Simulation summary

* amorphous SiO2 with 4.1 OH per nm², reaction O-H* + Hf(OtBu)4 → O-Hf(OtBu)3* + tBuOH (Hf(OtBu)4 = tetrakis(tert-butoxo)hafnium) at a full inhibitor layer of butylphosphonic acid (bound by BuPO3H2 + OH* → PC4H10O3* + H2O; 3.4 per nm²), 1.45 nm² cell, gas at 10 Pa: transition-state theory on ωB97M-V//r2SCAN+rVV10 (remark: not checked against measurements; crowded by its periodic images; from a constrained structure, not a true saddle; one patch of a glass that a learned potential made; other bonds change too; the final products' energy is unknown; the slab has a lower form; with estimated vibrations) log10 of the net turnover frequency in s⁻¹ at 150 °C, neglecting competing reactions -71.9, log10 of the net turnover frequency in s⁻¹ at 250 °C, neglecting competing reactions -59.8, log10 of the net turnover frequency in s⁻¹ at 350 °C, neglecting competing reactions -51.5